Simulation summary

At the PBE0 level, MgHg$_2$S$_3$ [Cc, no. 9] shows a computed smallest direct gap of 2.244 eV. At the DD-r2SCANH level, LiAg$_2$SbS$_4$ [I$\bar{4}$, no. 82] (-0.5% uniaxial strain along [110]) shows a computed smallest direct gap of 2.306 eV. At the N12 level, ordered AlP$_{0.5}$As$_{0.25}$Sb$_{0.25}$ [Amm2, no. 38] (+1.5% biaxial strain in the (001) plane, other dimensions held) shows a computed smallest direct gap of 0.757 eV. According to MGGAC, ordered Y$_2$S$_2$Te$_{0.5}$Se$_{0.5}$ [C2/m, no. 12] has a computed smallest direct gap of 2.810 eV. At the HISS+SOC level, RbNaHgF6 [P312] (remark: doubtful) shows a computed smallest direct gap of 1.501 eV. At the HSE level, ordered MgS$_{0.8}$Te$_{0.2}$ [I$\bar{4}$m2, no. 119] (+1% biaxial strain in the (001) plane) shows a computed smallest direct gap of 2.919 eV. According to RS-DDH, BaZnS$_2$ [R$\bar{3}$m, no. 166] has a computed smallest direct gap of 5.091 eV. According to LDA, YAgSe2 [P2/m] has a computed smallest direct gap of 1.427 eV. At the HSE level, Ag$_4$ZrTe$_3$S [Cm, no. 8] shows a computed smallest direct gap of 2.473 eV. According to HSE, GaAlN2 [I-42d] (+2.4% biaxial strain in the (100) plane) has a computed smallest direct gap of 3.961 eV. At the HSE level, CdS [P3$_1$21, no. 152] (remark: doubtful) shows a computed smallest direct gap of 1.959 eV. Experimentally, CdS (P63mc) has a band gap of 2.4 eV (295 K). According to LDA, WSTe [R3m, no. 160] has a computed smallest direct gap of 1.541 eV.